DFT results

transition-state theory on optB88-vdW//r2SCAN+rVV10 (no better than guessing on published processes) gives the initial uptake of (cyclopentadienyl)tris(dimethylamido)hafnium after the inhibitor 1,3-dimethylimidazol-2-ylidene (100 Pa; a full layer wherever it stays) on pristine Ru(0001) compared to a-HfO2 with a surface OH density of 6.7 per nm² (precursor partial pressure 10 Pa) (remark: r2SCAN+rVV10 missed its lab check on sticking probabilities; first steps on ideal surfaces, not a film's selectivity; one patch of a glass that a learned potential made; this approach missed its lab check on selectivity; uptake on Ru(0001) may be too low) an orders of magnitude by which uptake on Ru(0001) is faster than on HfO2 at 150 °C of -47.5 and an orders of magnitude by which uptake on Ru(0001) is faster than on HfO2 at 350 °C of -35.8.